MgSi3 (space group P-6m2)
functional: DFT (PBEsol)
remark: doubtful
Fermi velocity averaged over the Fermi surface: 11.64 10⁵ m/s

Sb₂SiSn (space group P4/mmm)
functional: DFT (PBE)
remark: doubtful
Fermi velocity averaged over the Fermi surface: 10.13 10⁵ m/s

LiAgAuSn (space group F-43m)
functional: DFT-LDA
remark: doubtful
Fermi velocity averaged over the Fermi surface: 11.71 10⁵ m/s

HfTiGe2 (space group Cmmm)
functional: DFT (PBE)
remark: doubtful
Fermi velocity averaged over the Fermi surface: 4.104 10⁵ m/s

hcp cobalt metal (space group P6₃/mmc), +1.2% biaxial strain in the (0001) plane
functional: DFT (PBEsol)
remark: doubtful
Fermi velocity averaged over the Fermi surface: 3.433 10⁵ m/s

MoN₂Ti (space group P3̄m1)
functional: DFT (PBE)
Fermi velocity averaged over the Fermi surface: 3.710 10⁵ m/s

CdAu2Sn (space group F-43m), on the lattice of CdZn2Sn
functional: DFT-LDA
Fermi velocity averaged over the Fermi surface: 11.51 10⁵ m/s

tellurium (space group Pm3̄m), -3.6% biaxial strain in the (001) plane, other dimensions held
functional: DFT (PBE)
Fermi velocity averaged over the Fermi surface: 15.83 10⁵ m/s
half-trace of the in-plane stress tensor (compression negative): -5.674 GPa

B1 silver monofluoride
functional: TPSS
Fermi velocity averaged over the Fermi surface: 2.160 10⁵ m/s

L12 In₃Y
functional: PW91
remark: doubtful
Fermi velocity averaged over the Fermi surface: 6.688 10⁵ m/s

CuGaOTe (space group R3m), at 2 GPa
functional: AM05
remark: doubtful
Fermi velocity averaged over the Fermi surface: 5.888 10⁵ m/s

Au3As (space group Pm-3m)
functional: DFT (PBEsol)
remark: doubtful
Fermi velocity averaged over the Fermi surface: 8.903 10⁵ m/s

HgIMnP (space group P3m1)
functional: DFT (PBE)
Fermi velocity averaged over the Fermi surface: 2.312 10⁵ m/s
largest atomic spin magnetic moment: 3.132 μ_B

TiIrCoAl (space group P4mm)
functional: DFT (PBE)
remark: doubtful
Fermi velocity averaged over the Fermi surface: 2.349 10⁵ m/s

holmium diboride (space group P6/mmm), +1% biaxial strain in the (0001) plane
functional: DFT (PBE)
Fermi velocity averaged over the Fermi surface: 2.675 10⁵ m/s
largest atomic spin magnetic moment: 3.783 μ_B
E(ε) − E(0): 2.655 meV atom⁻¹
half-trace of the in-plane stress tensor (compression negative): 3.568 GPa

LaVZn₂ (space group P4/mmm)
functional: DFT (PBEsol)
remark: not the ground state
Fermi velocity averaged over the Fermi surface: 2.394 10⁵ m/s
spin polarisation of the electronic states near the Fermi level: 4.80 %
largest atomic spin magnetic moment: 1.542 μ_B

gold (space group Im3̄m)
functional: DFT-LDA
Fermi velocity averaged over the Fermi surface: 14.35 10⁵ m/s
elastic tensor component C11: 183.0 GPa
elastic tensor component C12: 193.8 GPa
elastic tensor component C44: 75.48 GPa

Ag₃Ni (space group P4/mmm), -0.5% uniaxial strain along [110]
functional: LAK
Fermi velocity averaged over the Fermi surface: 6.103 10⁵ m/s

CrB-type calcium monosilicide
functional: PBE+D3(BJ)
remark: doubtful
Fermi velocity averaged over the Fermi surface: 3.744 10⁵ m/s

PdS2 (space group P-3m1)
functional: DFT-LDA
remark: doubtful
Fermi velocity averaged over the Fermi surface: 4.429 10⁵ m/s

AsIn₂N (space group R3m), +3% biaxial strain in the (11-20) plane
functional: DFT (PBE)
remark: doubtful
Fermi velocity averaged over the Fermi surface: 3.689 10⁵ m/s

WMo (space group Cmmm)
functional: DFT (PBEsol)
remark: doubtful
Fermi velocity averaged over the Fermi surface: 7.940 10⁵ m/s

Heusler Co₂FeGe
functional: DFT (PBEsol)
Fermi velocity averaged over the Fermi surface: 2.548 10⁵ m/s
largest atomic spin magnetic moment: 2.752 μ_B
intraband plasma frequency ω_p (isotropic average): 5.940 eV
direction-averaged resistivity scaling figure of merit (ρ_0λ): 8.336 10⁻¹⁶ Ω m²

delafossite CoO₂Pt
functional: DFT (PBE)
Fermi velocity averaged over the Fermi surface: 5.953 10⁵ m/s

RuCoGa2 (space group Fm-3m)
functional: DFT-LDA
Fermi velocity averaged over the Fermi surface: 5.313 10⁵ m/s
modulus of rigidity (Hill average): 95.84 GPa
Young's modulus (Voigt–Reuss–Hill average): 250.9 GPa
elastic tensor component C11: 327.9 GPa
elastic tensor component C12: 164.5 GPa
elastic tensor component C44: 106.6 GPa

AlGaNSb (space group P6̄m2)
functional: WC
Fermi velocity averaged over the Fermi surface: 3.027 10⁵ m/s

In2Al (space group I4/mmm)
functional: optB88-vdW
remark: doubtful
Fermi velocity averaged over the Fermi surface: 9.970 10⁵ m/s

Cu2Se (space group F-43m)
functional: DFT (PBEsol)
Fermi velocity averaged over the Fermi surface: 3.231 10⁵ m/s

CuNi (space group P6̄m2)
functional: DFT (PBE)
Fermi velocity averaged over the Fermi surface: 3.497 10⁵ m/s

CdSe (space group Fm-3m), +1.2% uniaxial strain along [111]
functional: DFT (PBE)
Fermi velocity averaged over the Fermi surface: 4.088 10⁵ m/s
E(ε) − E(0): 0.570 meV atom⁻¹
uniaxial stress (tension positive): 0.775 GPa

NbAg (space group P4/mmm), on the lattice of NbRu
functional: DFT (PBEsol)
remark: doubtful
Fermi velocity averaged over the Fermi surface: 3.755 10⁵ m/s

δ-tantalum(III) nitride
functional: r2SCAN meta-GGA
Fermi velocity averaged over the Fermi surface: 10.77 10⁵ m/s